DFT results

## alpha-BeO, n-type carriers
PBEsol on HSE06 bands results
charge-carrier drift mobility μ at a temperature of 300 K: 450 cm²/(V s)
weighted carrier mobility at room temperature: 200 cm²/(V s)
diffusion constant at room temperature: 12 cm²/s
momentum relaxation time at room temperature: 150 fs
percentage of resistivity due to acoustic-phonon scattering, rounded to the nearest 5 percent: 50
conductivity effective mass m*c at room temperature: 0.59 m_0

## ZnInGaTe2Se2 (No. 1), at 300 K
r²SCAN+rVV10 results
κph ∥ a: 4.4 W/(m K)
lattice contribution to the b-axis thermal conductivity: 4.7 W/(m K)
lattice thermal conductivity κl in the c direction: 5.8 W/(m K)

## Li4NCl (R-3m), electrons
r²SCAN + spin-orbit coupling results
Seebeck coefficient at 600 K and a carrier concentration of 1e+18 cm⁻³: -578 uV/K
Seebeck coefficient at 600 K and a carrier concentration of 1e+19 cm⁻³: -381 uV/K
Seebeck coefficient at 600 K and a carrier concentration of 1e+20 cm⁻³: -193 uV/K
Seebeck coefficient at 600 K and a carrier concentration of 1e+21 cm⁻³: -66 uV/K

## ScAl(BO3)2 (No. 148)
r2SCAN results
static dielectric constant κ: 10.9

## Ca3Ni7B2 (R-3m), electrons
HSE06 + spin-orbit coupling results
Seebeck coefficient at 600 K and a carrier concentration of 1e+18 cm⁻³: -29 uV/K
Seebeck coefficient at 600 K and a carrier concentration of 1e+19 cm⁻³: -29 uV/K
Seebeck coefficient at 600 K and a carrier concentration of 1e+20 cm⁻³: -31 uV/K
Seebeck coefficient at 600 K and a carrier concentration of 1e+21 cm⁻³: -35 uV/K

## ZnGa2TeS3 (No. 1)
r2SCAN results
maximum squared thickness-shear coupling factor: 0.5 %
largest thin-film piezoelectric coefficient e31,f: 0.11 C/m2
max. energy harvesting FoM: 0.14 GPa

## Ag2HgGeS4 (No. 7), hole transport
HSE06 + spin-orbit coupling results
peak relaxation-time-normalized power factor at room temperature: 8.5 ×10¹⁰ W/(m K² s)
peak relaxation-time-normalized power factor at 600 K: 24 ×10¹⁰ W/(m K² s)
peak relaxation-time-normalized power factor at 900 K: 36 ×10¹⁰ W/(m K² s)

## Al2O3 (Pna21)
r2SCAN results
F_vib including zero-point energy at 50 K: 92 meV per atom
F_vib including zero-point energy at 100 K: 92 meV per atom
F_vib including zero-point energy at 200 K: 88 meV per atom
F_vib including zero-point energy at 298 K: 79 meV per atom
F_vib including zero-point energy at 600 K: 22 meV per atom
F_vib including zero-point energy at 1000 K: -107 meV per atom

## hafnium zirconium sulfide (HfZr3S8) (No. 166), n-type carriers
HSE06 + spin-orbit coupling results
peak relaxation-time-normalized power factor at room temperature: 13 ×10¹⁰ W/(m K² s)
peak relaxation-time-normalized power factor at 600 K: 38 ×10¹⁰ W/(m K² s)
peak relaxation-time-normalized power factor at 900 K: 67 ×10¹⁰ W/(m K² s)

## intermetallic Ti2Bi (No. 139)
r2SCAN results
rms thermal displacement of Ti atoms parallel to c at 298 K: 0.084 angstrom
r.m.s. amplitude of thermal vibration of Ti transverse to the c-axis at T = 298 K: 0.090 angstrom
rms thermal displacement of Bi atoms parallel to c at 298 K: 0.075 angstrom
r.m.s. amplitude of thermal vibration of Bi transverse to the c-axis at T = 298 K: 0.085 angstrom

## barium chromium fluoride (BaCrF6) (No. 12)
HSE06 results
ion-clamped dielectric constant: 2.54
n: 1.59
birefringence: 0.054
R (below Eg): 0.052
αe: 9.01 Å³ per formula unit

## CuGa5Te8 (P-42m), at 300 K
r²SCAN+rVV10 results
phonon thermal conductivity in the a direction inside one 100 nm grain: 3.0 W/(m K)
grain-interior phonon thermal conductivity parallel to b at 100 nm grain size: 3.0 W/(m K)
single-grain lattice thermal conductivity κl (c axis, 100 nm grain): 2.0 W/(m K)